- Nb2C (P-3m1), V substituting for Nb, 1 in 18: GGA-PBE unit-cell parameter a 3.122 Å, unit-cell parameter c 4.969 Å, avg. dopant–NN distance (3 neighbors) 2.098 Å, ΔV/V (per-atom volumes) -1.119 %
- trigonal Hf2S5TeZr (P3m1): PBE+D3(BJ) unit-cell parameter a 3.640 Å, unit-cell parameter c 17.75 Å